First-principles data

Crystal	Space group	Theory	Magnitude of the Mn quadrupole coupling constant [MHz]	Highest ν_NQR(Mn) [MHz]	In-site V_zz [×10²¹ V/m²]	In quadrupolar asymmetry parameter η_Q	Magnitude of the In quadrupole coupling constant [MHz]	Highest ν_NQR(In) [MHz]
LiMnInF6	P42nm, no. 102	r2SCAN+U	19.9	5.95	4.89	0.75	91.3	14.5